compound	space group	system	functional	largest single-site spin moment (m_max) [Bohr magnetons]
ordered Hf₀.₅Ti₀.₅Br₃	P-31m, trigonal	-	HSE06+D3(BJ)	0.010
AgInSiSe4	I-4	Hf substituting for In, 1 in 5	TASK	0.645